Calculated properties

When the reaction [C4H9O3P]H* + Mo(NtBu)2(NMe2)2 → [C4H9O3P]Mo(NtBu)2(NMe2)* + HNMe2 (Mo(NtBu)2(NMe2)2 = bis(tert-butylimido)bis(dimethylamido)molybdenum) at a full inhibitor layer of butylphosphonic acid (bound by BuPO3H2 + OH* → PC4H10O3* + H2O; 5.4 per nm²) on a-Al2O3 (7.2 OH/nm²) (1.11 nm² of surface per supercell) is calculated with HSE06-D3(BJ)//r²SCAN+rVV10 (remark: not checked against measurements; crowded by its periodic images; one patch of a glass that a learned potential made; the reference layer relaxed to a lower form; the slab has a lower form), the surface reaction barrier starting from the adsorbed state is 1.35 eV.
We ran harmonic transition-state theory on optB88-vdW//rev-vdW-DF2 on the elementary step CH4* → CH3* + H* on C-covered Mo(321) with 5.4 preadsorbed C atoms per nm² (slab area 1.11 × 10⁻¹⁴ cm² per cell) (remark: the same calculation in rev-vdW-DF2 missed its lab check on clean surfaces' barriers; the surface itself rearranges; the layer rearranges into a lower form than its reference; the layer has a lower arrangement that the search missed; counts from the reactant's rearranged layer) and found that its log10 of the rate constant of the forward reaction in s⁻¹ at 200 °C is 9.0, its log10 of the rate constant of the forward reaction in s⁻¹ at 300 °C is 9.7, its log10 of the rate constant of the forward reaction in s⁻¹ at 400 °C is 10.1 and its log10 kb (s⁻¹ per site, unit coverages) at 300 °C is -0.5.
When iridium oxide (space group P4_2/mnm) is calculated with r²SCAN + Boltzmann transport with electron-phonon scattering (remark: this method missed its lab check on Hall coefficients for a constant mean free path), the ordinary low-field Hall coefficient RH for B ∥ a at 295 K (negative for electrons) is 2.79 ×10⁻¹⁰ m³/C, the low-field ordinary Hall coefficient RH at 295 K for B ∥ c is -1.25 ×10⁻¹⁰ m³/C, the ordinary ⟨RH⟩ (295 K, B → 0, orientation average) is 1.44 ×10⁻¹⁰ m³/C and the 295 K Hall mobility calculated from directional means (phonon scattering only) is 17 cm²/Vs.
When a self-supporting film (orientation (0001), thickness 0.8 nm) of molybdenum phosphide (space group P-6m2) (conduction along [1-100] at 300 K, ordered array of 5.5 nitrogen adatoms per nm² on the upper face of 5 atomic layers ending in molybdenum on both sides) is calculated with PBEsol on rescaled r²SCAN geometries (remark: not checked against measurements), the ballistic conductance per unit width G/W is 4.93 G₀/nm, the ballistic Landauer conductance per cross-sectional area G/A is 0.484 ×10¹⁵ S/m², the (G_bal/A)/(G_bal/A)_bulk is 0.780 and the ratio of electrical conductivity to that of the bulk for a common constant relaxation time is 0.289.
We ran r²SCAN molecular dynamics on one impact of a neutral 25 eV Ar atom on W(110) without adsorbates (incident along the normal, on a line that passes 1.57 Å from W at the top and 1.69 Å from W at the top, slab at 0 K) (remark: not checked against measurements; one trajectory, not a mean) and found that its final translational energy E_f of scattered Ar is 5.19 eV, its Ar energy retention on reflection is 20.8 %, its angle of reflection θr of Ar relative to the normal is 6 ° and its angle between the incident and final velocities of the scattered Ar is 174 °.
We ran RPBE//rev-vdW-DF2 on the reaction CH3CHCHC* → CH2CHCHC* + H* on Si-terminated C54-TiSi2(111) (remark: the surface itself rearranges) and found that its activation barrier relative to the adsorbed reactant is 1.10 eV.
We ran r²SCAN ΔSCF on r²SCAN+rVV10 geometries on an N atom (bonded to 2 C and Cu; one of 4 alike) of gaseous (N,N'-diisopropylacetamidinato)copper dimer ([Cu(iPr-amd)]2) (isolated molecule) (remark: its lab check passed, but lacked some of these elements) and found that its nitrogen 1s ionisation energy referred to the vacuum level and calibrated against one measured line is 402.96 eV, its N 1s binding energy shift relative to N bonded to 3 H in gas-phase NH3 is -2.56 eV, its N 1s CLS in the initial-state approximation, relative to N bonded to 3 H in an isolated NH3 molecule is -0.06 eV and its screening contribution to the N 1s binding energy shift with respect to N bound to 3 H atoms in gaseous NH3 is -2.50 eV.
When a free-standing 0.99 nm thick (110) film of CuAl2 (space group I4/mcm) (9 atomic layers, both faces Al-terminated and cut 1.35 Å above the next Al layer, with 4.9 N atoms/nm² adsorbed in an ordered layer on the top face, 300 K, current along [1-1-1]) is calculated with r2SCAN (remark: not checked against measurements), the width-normalized ballistic conductance at ΔEF = -0.2 eV is 6.15 G₀/nm, the width-normalized ballistic conductance at ΔEF = -0.1 eV is 6.21 G₀/nm, the width-normalized ballistic conductance at ΔEF = +0.1 eV is 7.23 G₀/nm and the width-normalized ballistic conductance at ΔEF = +0.2 eV is 7.46 G₀/nm.
When the reaction O-[C8H11O2Si]* + HfCp(NMe2)3 → O-Hf(C5H5)(NMe2)2* + [C8H11O2Si]NMe2 (HfCp(NMe2)3 = (cyclopentadienyl)tris(dimethylamido)hafnium) at a full inhibitor layer of trimethoxy(phenyl)silane (bound by SiPh(OMe)3 + H* → SiC8H11O2* + CH4O; 2.1 per nm²) on a-SiO2 (4.1 OH/nm²) (in-plane cell area 1.45 nm², pressure of the gas 10 Pa) is calculated with transition-state theory on rev-vdW-DF2//r²SCAN+rVV10 (remark: not checked against measurements; one patch of a glass that a learned potential made; the slab has a lower form; with estimated vibrations), the log10 of net reaction events per site per second at 150 °C, disregarding competing reactions is -31.4, the log10 of net reaction events per site per second at 250 °C, disregarding competing reactions is -26.7 and the log10 of net reaction events per site per second at 350 °C, disregarding competing reactions is -23.5.
We ran r²SCAN + T-matrix and Boltzmann transport on interstitial Al in bixbyite indium oxide (space group Ia-3) (q = +3, n_def = 1 × 10²⁰ cm⁻³, no scattering by free carriers) (remark: this method missed its lab check on dopants that give free carriers; the defect's scattering is probably a little low) and found that its average inverse relaxation time for phonon-defect scattering at 0.5 THz is 0.22 ns⁻¹, its average inverse relaxation time for phonon-defect scattering at 1 THz is 4.7 ns⁻¹, its average inverse relaxation time for phonon-defect scattering at 1.5 THz is 45 ns⁻¹, its average inverse relaxation time for phonon-defect scattering at 2 THz is 100 ns⁻¹, its average inverse relaxation time for phonon-defect scattering at 3 THz is 150 ns⁻¹ and its average inverse relaxation time for phonon-defect scattering at 4 THz is 150 ns⁻¹.
We ran r²SCAN ΔSCF on r²SCAN+rVV10 geometries on a C atom (bonded to O and N; one of 4 alike) of gaseous tetrakis(isocyanato)silane (Si(NCO)4) (one molecule in free space) and found that its carbon 1s ionisation energy referred to the vacuum level and calibrated against one measured line is 295.65 eV, its C 1s binding energy shift relative to C bonded to 4 H in gas-phase CH4 is 4.81 eV, its C 1s CLS in the initial-state approximation, relative to C bonded to 4 H in an isolated CH4 molecule is 5.09 eV and its screening contribution to the C 1s binding energy shift with respect to C bound to 4 H atoms in gaseous CH4 is -0.28 eV.
We ran PBEsol on HSE06 geometries on a complex of an O atom occupying a C lattice site and a vacant C site in 3C-silicon carbide (3C polytype, charge +1, spin 1/2, about Cs symmetry, nucleus: Si with 3 C at 1.87 to 1.91 Å and 1 Si at 2.63 Å, with the most spin, mean of 2 alike) and found that its Voronoi spin population of the atom is 0.175 electrons.
We ran r²SCAN on r²SCAN+rVV10 geometries on an O atom (in Cl2HOTi; bonded to H and Ti, and to Ti of the surface) of the adsorbed product of the step O-TiCl3* + H2O → O-TiCl2(OH)* + HCl (earlier: TiCl4 binds at O-H and loses Cl as HCl) on hydroxylated anatase TiO2(001) surface (4.7 terminal OH/nm²) (coverage = 0.78/nm2) (remark: the real surface's full reconstruction is left out; the product may have lower forms) and found that its net Bader charge of the oxygen atom in the ground state is -1.29 e, its final-state partial charge on O from Bader analysis, including the charge of the core hole is -0.81 e and its increase in the adsorbate's Bader electron population with the core hole (an overestimate of the charge transfer) is 0.27.
We ran DLPNO-CCSD(T)/CBS//B3LYP-D4 plus ωB97M-V/SMD solvation with no outer waters and a literature proton hydration energy on the proton dissociation step [In(CH3N5)(OH)(H2O)4]^2+ <=> [In(CH3N5)(OH)2(H2O)3]^+ + H^+ in water (ligand, in any protonation state: 5-aminotetrazolate) (remark: the same calculation in ωB97M-V/SMD missed its lab check; the method's mean absolute error on like measurements is 4.4 log units) and found that its −log Ka at 25 °C is 4.4.
We ran r²SCAN+rVV10 on a free-standing (100) slab of antipolar orthorhombic (Pbca) Hf0.5Zr0.5O2 with 6 cation layers (Miller indices referred to a 10.0 × 5.2 × 5.1 Å cell, alternating Hf and Zr planes, 3 H2O adsorbed per 27 Å² cell on each surface) (remark: not checked against measurements) and found that its energy with respect to the bulk monoclinic (P21/c) phase and isolated H2O at 0 K is -117.0 meV per cation and its E_rel of the parent crystal (reference: bulk monoclinic P21/c) is 21.6 meV per cation.
We ran RPBE on an ordered substitutional alloy with Be occupying 1/8 of the Ga sites in gallium arsenide (space group F-43m) (charge-neutral Ga7BeAs8 cell with F-43m symmetry, sheared on the (111) plane in the [11-2] direction, remaining stresses relaxed to zero) and found that its true shear stress at a shear strain of 42% is 5.39 GPa.
We ran scalar-relativistic r²SCAN on an isolated system of one neutral selenium atom and one neutral antimony atom (spin-polarized (unrestricted), lowest state found) (remark: spin-contaminated, so the true ground state's may differ) and found that its net number of unpaired electrons at 0.45 Å is 1.
When the gas-phase dissociative ionization e⁻ + MoO2(Me-amd) → MoO2 + Me-amd⁺ (rearranged) + 2 e⁻ (Me-amd: N,N'-dimethylacetamidinato) is calculated with B2GP-PLYP-D3(BJ)//ωB97X-D3(BJ) (remark: not checked against measurements), the thermochemical reaction threshold ΔE(0 K) is 13.38 eV.
When an O atom (bonded to 3 Ga; 2.75 Å from the defect) at an O vacancy (charge 0; the missing O was bonded to 3 Ga; nearest metals Ga at 1.5 Å, Ga at 1.7 Å, Ga at 2.2 Å, Ga at 3.3 Å and Ga at 3.5 Å) in Ga2O3 in the amorphous state is calculated with r2SCAN (remark: not checked against measurements; a learned potential made the glass; with the core hole its sign may differ), the O 1s BE shift (initial state only) vs. mean O BE of the defect-free film is 0.25 eV and the initial-state oxygen 1s core-electron binding energy minus that of the same atom without the defect is 0.23 eV.
We ran PBEsol on rescaled r²SCAN geometries on the P-S complex formed by replacing two Cu atoms with one P and one S in copper (space group Fm-3m) (supercell of 108 sites, pair distance 4.44 Å, ideal sites 4.37 Å apart, 2 shared host neighbours) (remark: the same calculation in r2SCAN missed its lab check on indium's pairs in Cu and Ag) and found that its binding energy (positive for attraction) is -0.052 eV.
We ran r²SCAN+rVV10 on the etch step *ReCl4 + *Cl → ReCl5(g) (the Re is an adatom, and takes Cl from the terrace) on Re(0001) with 5.7 Cl per nm² on its terrace (1.05 nm² cell) (remark: not checked against measurements; a structure isn't fully relaxed) and found that its ΔE_rxn (to adsorbed products) is 0.29 eV and its ΔE_reaction (product adsorbed, most stable form found) is -0.01 eV.
We ran ωB97M-V//ωB97X-D3(BJ) on gaseous Mn(EtCp)⁺ (cation of: (ethylcyclopentadienyl)manganese) and found that its ground-state spin multiplicity (2S + 1) is 6.
When SiBrI on Si-terminated TaSi2(10-12) is calculated with rev-vdW-DF2 (remark: this method missed its lab check; some starts fell apart, so it may be short-lived), the E_form using HBr, SiH4, HI and H2 gases as references is -2.33 eV.
When the etch step *NbBr4 + *Br → NbBr5(g) (the Nb is an adatom, and takes Br from the terrace) on Nb(110) with 0.8 Br per nm² on its terrace (1.23 nm² cell) is calculated with r²SCAN+rVV10, the ΔZPE of reaction with the products at infinite separation is -0.02 eV.